Relaxed structures from a DFT study of N on O's site near the interface of SiO2 on the polar faces of GaN

They can include metastable forms and reference structures, such as a clean host or a free molecule. Learned potentials proposed many of the starting structures, and made any amorphous part.

A periodic cell (Ga79H6N76O72Si33, charge +1), relaxed in r2SCAN:
266
Lattice="11.4786 0 0 -0.4415 11.4701 0 0.483 -0.349 25.1699" pbc="T T T"
N 2.299 8.861 0.443
N 8.459 7.215 0.509
N 4.597 11.129 0.596
N 9.387 4.194 0.701
N 6.254 4.896 0.749
N 3.229 5.746 0.714
N 0.122 6.487 0.721
N 5.413 8.031 0.681
N 10.709 9.573 0.831
N 7.724 10.372 0.843
N 1.885 0.468 0.866
N 10.32 1.2 0.91
N 7.203 1.939 0.898
N 1.016 3.478 0.854
N 4.117 2.736 0.974
Ga 10.256 7.744 1.25
Ga 4.075 9.365 1.211
Ga 3.722 0.894 1.343
Ga 8.021 5.444 1.266
Ga 1.885 7.071 1.262
Ga 7.201 8.565 1.32
Ga 1.027 10.098 1.329
Ga 6.759 0.127 1.38
Ga 8.982 2.442 1.437
Ga 2.77 4.009 1.435
Ga 11.128 4.747 1.365
Ga 5.004 6.22 1.365
Ga 0.567 1.716 1.509
Ga 5.889 3.199 1.527
Ga 9.457 10.902 1.494
N 1.909 7.052 3.246
N 10.262 7.781 3.243
N 4.102 9.325 3.215
N 6.764 0.128 3.346
N 3.689 0.896 3.332
N 11.158 4.726 3.326
N 8.073 5.499 3.258
N 5.001 6.263 3.31
N 7.202 8.543 3.277
N 1.031 10.076 3.29
N 0.594 1.684 3.431
N 8.965 2.442 3.392
N 5.885 3.196 3.442
N 2.779 3.983 3.372
N 9.429 10.853 3.42
Ga 3.23 5.778 3.937
Ga 0.132 6.529 3.894
Ga 8.519 7.264 3.929
Ga 5.426 8.057 3.911
Ga 2.362 8.82 3.922
Ga 10.751 9.545 3.943
Ga 1.925 0.384 3.965
Ga 10.3 1.176 4.026
Ga 7.207 1.905 4.011
Ga 4.1 2.683 3.994
Ga 1.014 3.48 4
Ga 9.386 4.242 3.964
Ga 6.33 5.002 3.975
Ga 7.648 10.321 3.965
Ga 4.556 11.085 3.95
N 1.917 0.382 5.929
N 1.021 3.461 5.94
N 9.389 4.234 5.923
N 6.329 4.996 5.929
N 3.252 5.764 5.886
N 0.148 6.522 5.872
N 8.526 7.268 5.898
N 5.446 8.049 5.89
N 2.372 8.825 5.888
N 10.765 9.556 5.901
N 7.66 10.321 5.929
N 4.568 11.087 5.92
N 10.31 1.163 5.98
N 7.203 1.912 5.955
N 4.107 2.689 5.951
Ga 3.681 0.89 6.545
Ga 2.786 3.994 6.535
Ga 11.165 4.735 6.516
Ga 1.929 7.035 6.491
Ga 10.291 7.788 6.524
Ga 9.44 10.821 6.543
Ga 6.776 0.124 6.558
Ga 0.614 1.67 6.568
Ga 8.966 2.442 6.555
Ga 5.887 3.21 6.554
Ga 8.077 5.502 6.588
Ga 5.008 6.267 6.553
Ga 7.21 8.54 6.552
Ga 4.133 9.308 6.559
Ga 1.037 10.073 6.558
N 1.959 7.035 8.425
N 6.793 0.124 8.522
N 3.688 0.891 8.509
N 8.96 2.426 8.502
N 5.887 3.208 8.514
N 2.775 4.006 8.48
N 11.16 4.717 8.464
N 5.024 6.255 8.519
N 10.289 7.791 8.482
N 7.228 8.54 8.523
N 4.154 9.306 8.542
N 1.045 10.076 8.542
N 9.469 10.81 8.503
N 0.637 1.665 8.553
N 8.067 5.488 8.566
Ga 0.188 6.52 8.987
Ga 10.301 1.15 9.064
Ga 7.196 1.92 9.143
Ga 4.09 2.718 9.063
Ga 1.027 3.495 9.119
Ga 9.406 4.2 9.139
Ga 2.364 8.782 9.132
Ga 7.705 10.326 9.132
Ga 4.583 11.113 9.122
Ga 1.957 0.369 9.181
Ga 6.294 4.971 9.231
Ga 3.253 5.771 9.161
Ga 8.544 7.269 9.176
Ga 5.484 8.009 9.174
Ga 10.775 9.533 9.198
N 0.257 6.517 10.856
N 10.321 1.152 10.992
N 4.036 2.743 10.958
N 7.168 1.894 11.116
N 0.978 3.498 11.139
N 9.396 4.167 11.094
N 3.27 5.771 11.086
N 2.4 8.794 11.088
N 7.774 10.343 11.072
N 4.585 11.126 11.134
N 8.546 7.25 11.174
N 5.508 8.022 11.185
N 10.821 9.468 11.217
N 1.982 0.394 11.277
N 6.249 4.931 11.254
Ga 0.584 1.673 11.456
Ga 4.159 9.309 11.476
Ga 11.139 4.851 11.594
Ga 6.852 0.08 11.693
Ga 3.796 1.029 11.737
Ga 8.966 2.378 11.714
Ga 5.772 3.092 11.724
Ga 10.391 7.595 11.653
Ga 9.548 10.841 11.742
Ga 2.784 4.018 11.777
Ga 8.048 5.425 11.756
Ga 1.928 6.992 11.777
Ga 7.288 8.589 11.795
Ga 1.105 10.017 11.899
Ga 4.947 6.257 11.957
O 10.653 6.04 13.055
O 4.962 1.955 13.218
H 2.772 3.931 13.299
H 1.708 6.91 13.284
O 10.575 -0.139 13.416
O 8.792 1.846 13.445
O 6.218 10.603 13.385
O 8.184 5.326 13.552
N 7.076 9.172 13.603
O 1.434 9.754 13.649
O 4.785 6.388 13.783
Si 9.61 5.592 14.232
Si 9.674 0.833 14.343
Si 4.95 2.433 14.804
O 6.042 3.65 14.849
O 3.157 8.106 14.909
Si 2.324 9.493 14.947
Si 7.013 10.291 14.858
O 10.122 4.261 14.964
O 3.435 10.7 15.005
O 8.632 -0.153 15.149
Si 3.912 6.686 15.115
O 9.587 6.873 15.234
O 3.494 2.916 15.302
O 2.806 5.49 15.328
O 10.584 1.677 15.382
O 5.418 1.199 15.739
O 0.968 3.502 15.671
Si 10.879 3.186 15.906
Si 2.478 4.023 15.932
O 7.344 5.877 16.002
O 5.881 10.229 15.973
Si 6.759 4.34 16.14
Si 4.536 11.147 16.1
O 1.46 9.539 16.297
Si 8.478 6.996 16.394
O 4.765 6.805 16.532
O 8.141 8.617 16.532
O 7.885 3.315 16.667
O 10.451 9.919 16.9
O 5.604 4.46 17.273
O 10.325 3.296 17.443
O 2.62 4.08 17.52
Si 0.457 9.627 17.533
Si 8.973 9.68 17.513
O 3.972 10.945 17.58
O 8.048 10.982 17.73
Si 5.238 5.943 17.848
O 9.062 6.593 17.839
Si 8.79 3.207 18.02
O 0.466 8.215 18.34
O 0.902 10.841 18.528
O 6.571 6.45 18.668
O 8.487 1.847 18.828
Si 2.705 4.869 18.916
O 4.034 5.807 18.908
Si 7.94 0.339 19.026
O 8.369 4.416 19.021
Si 8.113 6.018 19.036
O 9.262 9.169 19.02
Si 4.783 -0.117 19.11
O 6.347 0.268 19.123
O 1.421 5.828 19.139
O 3.965 1.242 19.409
Si 0.961 7.311 19.597
O 2.809 3.697 20.005
Si 1.143 -0.128 20.071
O 3.965 10.079 20.052
O 1.585 1.407 20.343
O 2.249 8.035 20.251
Si 3.043 2.152 20.387
O 8.58 6.637 20.441
Si 9.362 10.104 20.363
O 8.083 11.092 20.364
O 10.626 11.104 20.423
O 11.211 7.127 20.654
Si 2.812 9.376 20.965
O 1.593 10.438 21.064
Si 9.75 7.367 21.299
O 9.458 8.955 21.477
O 3.86 2.255 21.775
O 5.35 0.089 22.307
O 3.22 8.95 22.481
Si 4.807 1.502 22.832
O 9.645 6.752 22.814
O 5.724 8.975 23.39
O 4.938 4.505 23.488
O 11.064 4.594 23.534
O 1.113 7.645 23.515
O 9.783 2.231 23.617
O 6.026 2.255 23.6
O 8.368 4.42 23.634
O 2.335 5.043 23.559
O 6.968 6.573 23.65
O 1.132 1.197 23.737
Ga 5.598 10.72 23.75
O 7.789 -0.24 23.793
O 4.267 6.931 23.803
O 8.319 8.642 23.833
Si 2.275 8.702 23.797
O 9.915 10.661 23.82
Ga 0.768 5.893 23.928
Si 8.523 7.055 23.94
O 1.612 10.195 23.893
O 3.715 0.99 23.988
Si 9.796 3.771 24.044
Ga 6.608 4.021 23.971
Ga 10.864 0.9 24.105
Si 3.783 5.395 24.084
Si 5.732 7.576 24.077
Si 8.447 10.179 24.24
Si 2.305 0.271 24.277
H 7.658 1.56 25.041
H 1.508 3.071 25
H 11.143 9.347 24.984
H 4.696 2.415 25.13

A periodic cell (Ga79H6N76O72Si33, charge +3), relaxed in r2SCAN:
266
Lattice="11.4786 0 0 -0.4415 11.4701 0 0.483 -0.349 25.1699" pbc="T T T"
N 2.287 8.873 0.426
N 8.437 7.226 0.529
N 4.581 11.14 0.595
N 9.367 4.204 0.7
N 6.234 4.905 0.741
N 3.21 5.758 0.706
N 0.101 6.503 0.708
N 5.395 8.041 0.678
N 1.872 0.482 0.844
N 0.998 3.49 0.843
N 10.694 9.587 0.825
N 10.304 1.209 0.906
N 7.185 1.95 0.893
N 7.708 10.382 0.852
N 4.099 2.746 0.959
Ga 1.867 7.087 1.235
Ga 10.238 7.758 1.235
Ga 4.057 9.375 1.192
Ga 3.704 0.907 1.324
Ga 11.11 4.761 1.341
Ga 8 5.45 1.255
Ga 4.986 6.23 1.348
Ga 7.179 8.577 1.317
Ga 1.015 10.112 1.301
Ga 6.743 0.14 1.368
Ga 8.966 2.452 1.421
Ga 2.752 4.021 1.415
Ga 0.552 1.726 1.488
Ga 5.869 3.21 1.509
Ga 9.442 10.914 1.486
N 1.891 7.075 3.232
N 10.243 7.804 3.24
N 4.084 9.345 3.213
N 6.746 0.148 3.348
N 3.669 0.916 3.326
N 11.141 4.747 3.314
N 8.054 5.518 3.258
N 4.982 6.285 3.303
N 7.18 8.565 3.284
N 1.013 10.098 3.279
N 0.576 1.702 3.422
N 8.947 2.458 3.388
N 5.864 3.212 3.434
N 2.762 4.001 3.362
N 9.409 10.873 3.424
Ga 1.907 0.404 3.945
Ga 9.37 4.26 3.938
Ga 6.307 5.02 3.949
Ga 3.208 5.8 3.906
Ga 0.116 6.549 3.864
Ga 8.5 7.285 3.908
Ga 5.403 8.078 3.895
Ga 2.342 8.841 3.899
Ga 10.734 9.567 3.921
Ga 4.536 11.106 3.929
Ga 10.282 1.197 4.008
Ga 7.189 1.927 3.992
Ga 4.08 2.702 3.974
Ga 0.995 3.499 3.972
Ga 7.628 10.343 3.951
N 1.898 0.41 5.93
N 4.089 2.713 5.949
N 1.001 3.486 5.925
N 9.373 4.256 5.91
N 6.304 5.021 5.913
N 3.23 5.793 5.866
N 0.133 6.552 5.855
N 8.506 7.301 5.899
N 5.423 8.08 5.9
N 2.351 8.855 5.884
N 10.742 9.59 5.898
N 7.637 10.35 5.944
N 4.548 11.116 5.92
N 10.29 1.187 5.985
N 7.185 1.939 5.953
Ga 6.749 0.159 6.532
Ga 3.662 0.916 6.527
Ga 0.595 1.701 6.541
Ga 8.947 2.471 6.536
Ga 5.869 3.238 6.53
Ga 2.765 4.025 6.498
Ga 11.149 4.768 6.48
Ga 8.055 5.523 6.54
Ga 4.982 6.289 6.517
Ga 1.911 7.062 6.465
Ga 10.282 7.815 6.489
Ga 7.189 8.567 6.526
Ga 4.106 9.345 6.54
Ga 1.014 10.1 6.534
Ga 9.42 10.85 6.522
N 11.146 4.763 8.438
N 1.948 7.069 8.411
N 6.767 0.163 8.535
N 3.673 0.914 8.519
N 8.941 2.46 8.503
N 5.873 3.242 8.509
N 2.753 4.047 8.452
N 8.045 5.519 8.522
N 5.001 6.287 8.5
N 10.287 7.829 8.461
N 1.008 10.106 8.538
N 9.427 10.842 8.536
N 0.613 1.702 8.555
N 7.206 8.58 8.57
N 4.126 9.358 8.56
Ga 10.28 1.191 9.043
Ga 4.065 2.76 9.01
Ga 0.18 6.555 8.966
Ga 1.927 0.397 9.141
Ga 7.178 1.957 9.14
Ga 1.009 3.545 9.079
Ga 9.395 4.252 9.089
Ga 3.233 5.801 9.139
Ga 8.559 7.275 9.098
Ga 5.43 8.038 9.116
Ga 2.328 8.814 9.107
Ga 7.657 10.383 9.051
Ga 4.574 11.156 9.142
Ga 6.283 5.015 9.189
Ga 10.745 9.562 9.185
N 0.253 6.571 10.844
N 4.005 2.791 10.906
N 10.292 1.183 10.994
N 9.393 4.25 11.041
N 7.156 1.933 11.117
N 0.959 3.559 11.115
N 3.265 5.809 11.076
N 8.563 7.277 11.1
N 2.363 8.829 11.076
N 6.243 5.002 11.23
N 5.461 8.076 11.185
N 10.757 9.519 11.233
O 7.696 10.373 11.179
N 4.586 11.175 11.222
N 1.933 0.422 11.275
Ga 0.57 1.744 11.394
Ga 4.104 9.363 11.447
Ga 7.245 8.535 11.506
Ga 8.957 2.477 11.636
Ga 5.75 3.173 11.627
Ga 11.124 4.91 11.582
Ga 3.727 1.082 11.652
Ga 10.393 7.627 11.659
Ga 2.765 4.057 11.756
Ga 8.047 5.458 11.751
Ga 1.918 7.019 11.775
Ga 9.573 10.924 11.776
Ga 1.075 10.038 11.89
Ga 4.923 6.28 11.965
Ga 6.707 0.302 12.07
O 4.943 2.096 13.147
O 10.638 6.126 13.054
H 2.78 3.93 13.281
H 1.744 6.9 13.286
O 8.953 2.246 13.415
O 10.178 -0.148 13.527
O 8.19 5.464 13.546
N 7.719 8.762 13.605
O 1.288 9.643 13.639
O 4.835 6.522 13.782
Si 9.618 5.654 14.259
N 8.465 9.084 14.343
Si 9.569 1.104 14.36
Si 6.868 0.104 14.546
Si 4.957 2.519 14.72
O 6.117 3.621 14.883
O 10.154 4.321 14.967
O 3.142 8.131 14.975
Si 2.156 9.425 14.962
O 3.166 10.744 15.036
Si 3.959 6.722 15.142
O 8.27 0.493 15.18
O 2.917 5.46 15.277
O 9.62 6.871 15.334
O 5.754 10.261 15.264
O 5.56 1.048 15.375
O 10.64 1.749 15.37
O 3.553 2.857 15.384
O 1.014 3.551 15.653
Si 10.922 3.258 15.919
Si 2.525 4.038 15.944
Si 4.446 10.985 15.953
O 7.432 5.762 16.058
Si 6.802 4.271 16.227
O 1.292 9.44 16.294
O 4.824 6.802 16.548
Si 8.542 6.867 16.543
O 7.882 3.202 16.746
O 8.051 8.399 16.777
O 10.301 9.855 16.913
O 5.591 4.424 17.285
O 10.355 3.337 17.448
O 2.653 4.125 17.516
O 4.235 10.899 17.499
Si 0.306 9.566 17.553
Si 8.851 9.572 17.592
O 7.86 10.84 17.748
Si 5.274 5.92 17.878
O 9.168 6.381 17.938
Si 8.846 3.132 18.074
O 0.363 8.161 18.361
O 0.796 10.796 18.505
O 6.633 6.357 18.693
O 8.642 1.72 18.81
Si 2.723 4.883 18.935
O 4.057 5.819 18.924
Si 4.825 -0.111 19.092
Si 7.939 0.285 19.064
O 8.361 4.279 19.119
Si 8.156 5.892 19.128
O 9.256 9.14 19.092
O 6.348 0.386 19.218
O 1.43 5.822 19.152
O 3.889 1.19 19.26
Si 0.936 7.295 19.612
O 2.825 3.673 19.973
O 3.978 10.065 19.979
Si 1.112 -0.138 20.052
O 2.232 8.061 20.193
O 1.554 1.406 20.27
Si 3.03 2.114 20.308
Si 9.361 10.071 20.43
O 8.066 11.038 20.402
O 8.601 6.557 20.514
O 10.618 11.08 20.485
O 11.226 7.088 20.707
Si 2.82 9.382 20.923
O 1.63 10.471 21.019
Si 9.765 7.327 21.352
O 9.467 8.913 21.531
O 3.889 2.182 21.666
O 5.327 0.056 22.302
O 3.213 8.938 22.435
Si 4.802 1.488 22.793
O 9.664 6.741 22.878
O 5.706 8.976 23.385
O 4.911 4.493 23.487
O 11.063 4.573 23.537
O 1.105 7.655 23.5
O 9.746 2.227 23.627
O 6.021 2.252 23.551
O 8.352 4.428 23.633
O 2.313 5.052 23.551
O 1.107 1.202 23.722
O 6.955 6.571 23.654
Ga 5.588 10.718 23.748
O 7.774 -0.235 23.803
O 4.254 6.932 23.793
Si 2.273 8.71 23.762
O 9.898 10.657 23.823
Ga 6.591 4.017 23.945
Ga 0.744 5.903 23.906
O 8.292 8.641 23.851
O 1.628 10.21 23.862
O 3.691 1.034 23.953
Si 9.778 3.771 24.038
Si 8.506 7.055 23.962
Ga 10.843 0.901 24.091
Si 3.764 5.399 24.072
Si 5.718 7.577 24.07
Si 2.296 0.288 24.248
Si 8.431 10.18 24.245
H 7.645 1.569 25.035
H 1.489 3.086 24.988
H 11.12 9.363 24.978
H 4.668 2.423 25.113

A periodic cell (Ga79H6N76O72Si33, charge +1), relaxed in r2SCAN:
266
Lattice="11.4786 0 0 -0.4415 11.4701 0 0.483 -0.349 25.1699" pbc="T T T"
N 2.263 8.878 0.428
N 8.417 7.234 0.51
N 4.55 11.141 0.606
N 9.336 4.213 0.702
N 6.204 4.908 0.742
N 3.176 5.761 0.719
N 0.073 6.513 0.711
N 5.368 8.034 0.691
N 1.851 0.497 0.834
N 0.966 3.501 0.849
N 10.671 9.596 0.821
N 7.678 10.375 0.838
N 10.271 1.218 0.909
N 7.152 1.953 0.894
N 4.063 2.752 0.961
Ga 10.211 7.768 1.245
Ga 4.028 9.373 1.212
Ga 3.676 0.914 1.347
Ga 7.968 5.462 1.262
Ga 1.835 7.093 1.256
Ga 7.153 8.573 1.323
Ga 0.992 10.123 1.305
Ga 6.717 0.14 1.377
Ga 8.931 2.462 1.431
Ga 2.718 4.026 1.44
Ga 11.078 4.771 1.354
Ga 4.951 6.226 1.371
Ga 0.523 1.734 1.493
Ga 5.833 3.214 1.517
Ga 9.41 10.918 1.485
N 1.849 7.078 3.245
N 10.203 7.808 3.239
N 4.04 9.347 3.223
N 6.702 0.152 3.343
N 3.633 0.924 3.332
N 11.1 4.756 3.317
N 8.008 5.525 3.26
N 4.933 6.284 3.318
N 7.137 8.567 3.281
N 0.978 10.104 3.277
N 0.538 1.712 3.42
N 8.901 2.47 3.388
N 5.817 3.219 3.436
N 2.72 4.009 3.379
N 9.368 10.877 3.415
Ga 0.072 6.555 3.893
Ga 8.459 7.292 3.925
Ga 5.359 8.078 3.916
Ga 2.298 8.841 3.929
Ga 10.695 9.572 3.931
Ga 1.868 0.411 3.958
Ga 10.24 1.205 4.009
Ga 7.141 1.932 4.002
Ga 4.037 2.71 4.005
Ga 0.949 3.51 3.998
Ga 9.331 4.272 3.957
Ga 6.263 5.023 3.974
Ga 3.16 5.805 3.952
Ga 7.585 10.347 3.958
Ga 4.494 11.109 3.952
N 1.855 0.418 5.92
N 7.122 1.945 5.947
N 0.946 3.503 5.939
N 9.33 4.275 5.917
N 6.244 5.024 5.929
N 3.164 5.799 5.909
N 0.075 6.557 5.869
N 8.454 7.308 5.896
N 5.364 8.077 5.903
N 2.297 8.846 5.905
N 10.697 9.592 5.892
N 7.579 10.357 5.926
N 4.493 11.118 5.928
N 10.236 1.2 5.964
N 4.033 2.72 5.967
Ga 0.547 1.707 6.547
Ga 8.886 2.485 6.53
Ga 11.102 4.783 6.543
Ga 1.833 7.061 6.535
Ga 10.228 7.82 6.52
Ga 7.13 8.574 6.538
Ga 9.365 10.857 6.511
Ga 6.697 0.164 6.556
Ga 3.61 0.922 6.567
Ga 5.813 3.241 6.57
Ga 2.705 4.024 6.557
Ga 7.999 5.532 6.563
Ga 4.923 6.292 6.565
Ga 4.053 9.345 6.57
Ga 0.969 10.115 6.551
N 6.709 0.167 8.539
N 3.617 0.922 8.541
N 0.558 1.701 8.509
N 8.862 2.484 8.467
N 5.812 3.239 8.537
N 2.684 4.034 8.503
N 11.099 4.784 8.5
N 7.974 5.528 8.522
N 4.922 6.285 8.543
N 1.83 7.063 8.487
N 10.211 7.844 8.475
N 7.128 8.588 8.525
N 0.97 10.132 8.527
N 9.371 10.858 8.478
N 4.062 9.355 8.567
Ga 10.22 1.219 8.983
Ga 4.009 2.759 9.082
Ga 9.328 4.259 9.106
Ga 0.055 6.585 9.133
Ga 8.465 7.297 9.12
Ga 2.261 8.823 9.137
Ga 10.697 9.596 9.149
Ga 7.614 10.374 9.063
Ga 1.861 0.428 9.203
Ga 7.127 1.954 9.176
Ga 0.931 3.5 9.159
Ga 6.223 5.01 9.235
Ga 3.141 5.799 9.196
Ga 5.379 8.046 9.159
Ga 4.517 11.155 9.175
N 10.18 1.251 10.872
N 3.965 2.788 10.98
N 9.315 4.247 11.027
O 7.715 10.374 11.034
N 0.871 3.472 11.145
N 3.124 5.806 11.13
N 0.006 6.65 11.053
N 8.421 7.279 11.054
N 2.283 8.827 11.085
N 10.747 9.623 11.144
N 7.104 1.911 11.16
N 5.376 8.068 11.196
N 4.545 11.157 11.237
N 1.894 0.449 11.267
N 6.186 4.98 11.272
Ga 4.022 9.351 11.483
Ga 9.591 11.016 11.642
Ga 3.7 1.071 11.729
Ga 0.42 1.655 11.657
Ga 8.893 2.492 11.653
Ga 5.705 3.139 11.73
Ga 11.059 4.843 11.664
Ga 8.011 5.477 11.749
Ga 7.155 8.514 11.699
Ga 2.652 4.023 11.798
Ga 10.126 7.867 11.792
Ga 1.767 7.043 11.855
Ga 1.045 10.09 11.897
Ga 6.745 0.193 12.035
Ga 4.834 6.259 11.959
O 10.978 0.425 13.165
O 4.972 2.01 13.227
H 2.67 3.909 13.317
O 9.084 2.233 13.442
O 11.076 5.339 13.4
H 1.698 7.033 13.372
N 7.983 9.125 13.401
O 8.401 5.447 13.499
N 9.203 8.922 13.472
O 1.428 9.789 13.638
O 4.857 6.441 13.78
Si 9.933 1.134 14.247
Si 7.168 10.677 14.183
Si 9.782 5.432 14.33
O 8.895 -0.028 14.764
Si 4.969 2.493 14.814
O 6.129 3.642 14.888
O 3.256 8.177 14.871
Si 2.349 9.522 14.918
O 3.447 10.747 14.939
Si 3.976 6.739 15.113
O 3.505 2.997 15.267
O 2.84 5.574 15.287
O 9.776 6.789 15.261
O 6.025 10.348 15.266
O 9.873 4.212 15.375
O 10.741 1.73 15.491
O 5.425 1.238 15.728
O 0.946 3.676 15.77
Si 2.5 4.118 15.909
Si 4.697 11.125 15.895
O 7.49 5.78 16.017
Si 10.905 3.232 16.111
Si 6.851 4.282 16.21
O 1.506 9.513 16.278
Si 8.654 6.876 16.422
O 4.839 6.829 16.521
O 8.241 8.453 16.602
O 7.873 3.194 16.825
O 10.479 9.887 16.872
O 5.651 4.474 17.285
O 4.384 10.736 17.419
O 2.75 4.161 17.475
Si 0.478 9.572 17.503
Si 9.003 9.6 17.491
O 10.382 3.198 17.658
O 8.031 10.891 17.688
Si 5.317 5.966 17.844
O 9.199 6.421 17.877
Si 8.817 3.128 18.156
O 0.496 8.153 18.306
O 0.95 10.778 18.492
O 6.665 6.447 18.651
O 8.558 1.744 18.927
Si 2.809 4.885 18.899
O 4.115 5.858 18.916
Si 4.877 -0.217 18.979
Si 7.987 0.242 19.035
O 9.353 9.132 19.005
O 8.364 4.343 19.141
Si 8.182 5.957 19.064
O 6.4 0.241 19.197
O 3.967 1.117 19.165
O 1.494 5.791 19.155
Si 0.991 7.27 19.582
O 2.944 3.642 19.9
O 3.986 10.02 19.948
Si 1.195 -0.144 20.016
O 1.653 1.395 20.226
Si 3.142 2.075 20.21
O 2.257 8.028 20.231
Si 9.449 10.056 20.348
O 8.129 10.979 20.361
O 10.682 11.098 20.391
O 8.618 6.623 20.46
O 11.252 7.055 20.65
Si 2.846 9.366 20.922
O 1.657 10.457 21.032
Si 9.802 7.332 21.308
O 9.575 8.928 21.479
O 3.99 2.153 21.578
O 5.303 0.016 22.335
O 3.221 8.933 22.45
Si 4.813 1.475 22.773
O 9.653 6.746 22.838
O 5.703 8.969 23.413
O 6.03 2.24 23.536
O 4.873 4.461 23.517
O 11.036 4.59 23.546
O 1.088 7.671 23.499
O 9.727 2.241 23.624
O 8.327 4.433 23.631
O 2.287 5.061 23.558
O 1.077 1.21 23.722
O 6.946 6.577 23.653
O 7.752 -0.231 23.803
O 4.248 6.914 23.795
Si 2.26 8.722 23.762
O 8.303 8.652 23.802
Ga 5.567 10.707 23.785
O 9.879 10.671 23.823
O 3.654 1.088 23.914
Ga 0.722 5.919 23.916
Si 8.502 7.066 23.934
O 1.63 10.228 23.854
Si 9.753 3.783 24.044
Ga 6.568 4.007 23.952
Ga 10.816 0.913 24.1
Si 3.737 5.392 24.09
Si 5.704 7.566 24.086
Si 2.281 0.311 24.238
Si 8.411 10.183 24.233
H 7.609 1.571 25.037
H 1.463 3.102 24.994
H 11.096 9.368 24.974
H 4.609 2.427 25.113
